Computed values

Calculations on the P_O defect in alpha-quartz SiO2 (charge +1, spin 1, about C1 symmetry, nucleus: O with 2 Si at 1.59 to 1.64 Å, 3.09 Å from the atom with the most spin) with r2SCAN on HSE06 geometries (remark: the ground state is unsure) yield a ¹⁷O nuclear quadrupole coupling e²Qq/h of -4.93 MHz and a Voronoi atomic spin population ρ of 0.052 electrons.